Co4InP (P-6m2) / SevenNet-0 (machine-learned potential) / enthalpy of formation 0.04 eV atom⁻¹
Cr3NiAs4 (P-3m1) / DFT (PBEsol) / enthalpy of formation -0.18 eV atom⁻¹
GeHf2N4 (I-42d) / PET-MAD-S 1.6 (machine-learned potential) / enthalpy of formation -1.26 eV atom⁻¹
Sn3CuO4 (P4mm) / MACE-MPA-0 (machine-learned potential) (remark: doubtful: it includes the strain energy of another functional's geometry) / enthalpy of formation -1.19 eV atom⁻¹
CuBiO2 (R-3m) / WC / enthalpy of formation -0.63 eV atom⁻¹
PdVGeSi (Pm) / PET-OMat-S (machine-learned potential) / enthalpy of formation -0.32 eV atom⁻¹
CaMgAsI (Pmm2) / PET-MAD-S 1.6 (machine-learned potential) / enthalpy of formation -1.12 eV atom⁻¹
NbMoS2Se2 (P-6m2) / PBE+D3(BJ) / enthalpy of formation -0.88 eV atom⁻¹
RuCo2Si6 (P-3m1) / DFT (PBEsol) (remark: doubtful: it includes the strain energy of another functional's geometry) / enthalpy of formation -0.47 eV atom⁻¹
MAB phase Mo2AlB2 (Cmmm) / SCAN (remark: doubtful: it includes the strain energy of another functional's geometry) / enthalpy of formation -0.45 eV atom⁻¹
Sn3S4Se2 (Cm) / SevenNet-0 (machine-learned potential) (remark: doubtful: it includes the strain energy of another functional's geometry) / enthalpy of formation -0.35 eV atom⁻¹
ZnHgSeTe (P3m1) / DFT (PBEsol) / enthalpy of formation -0.34 eV atom⁻¹
B2NAs (P-6m2) / rev-vdW-DF2 / enthalpy of formation 0.68 eV atom⁻¹
Ag2PbGeS4 (Aem2) / DFT (PBEsol) / enthalpy of formation -0.20 eV atom⁻¹ [measured: Ag2PbGeS4 (phase not stated): formation enthalpy = -303.6 kJ/mol (298 K, saturated solid solution based on the compound, extrapolated from 240-290 C, EMF)]
HfMo2N3 (P-6m2) / DFT (r2SCAN) / enthalpy of formation -0.82 eV atom⁻¹
Cd2SnS2Se (P3m1) / MS2 (remark: doubtful: it includes the strain energy of another functional's geometry) / enthalpy of formation -0.40 eV atom⁻¹
Pb2Cd2SnS5 (R3m) / DFT (r2SCAN) / enthalpy of formation -0.62 eV atom⁻¹
Na2Ba6TaBiO12 (R-3) / DFT (PBE) (remark: doubtful: it includes the strain energy of another functional's geometry) / enthalpy of formation -2.46 eV atom⁻¹
NiAs-type platinum monobismuthide / MACE-MPA-0 (machine-learned potential) / enthalpy of formation -0.30 eV atom⁻¹
NbPtS4 (P2/m) / PBE+D3(BJ) / enthalpy of formation -0.65 eV atom⁻¹
MoP (molybdenum phosphide) (P6_3/mmc), starting from the P63/mmc structure / WC / enthalpy of formation -0.71 eV atom⁻¹
Ag4STe (R-3m) / DFT (PBE) / enthalpy of formation 0.01 eV atom⁻¹
ZrNbO4 (P4/mmm) / DFT (PBE) / enthalpy of formation -2.80 eV atom⁻¹
WVC2 (Pmm2) / DFT (r2SCAN) / enthalpy of formation -0.16 eV atom⁻¹